Crystal  Symmetry  Theory  Remark  ΔH$_{mix}$ relative to TaGe$_2$ (P6222) and NbGe$_2$ (P6222) [meV per atom]
Ta2NbGe6  C222  SCAN  doubtful: it includes the strain energy of another functional's geometry  -1.014